Task: estimate the r2SCAN+rVV10 result for Hf0.5Zr0.5O2 (Pca2₁) doped with Ti at 12.5% of the cation sublattice (epitaxially strained to the (111) plane of the polar phase at +2% biaxial strain, in its own lowest-energy orientation, single Hf14Zr14Ti4O64 SQS).
Answer: mean Bader charge of Ti 2.36 e, mean Bader charge of Hf 2.73 e, mean Bader charge of Zr 2.69 e and mean Bader charge of O -1.33 e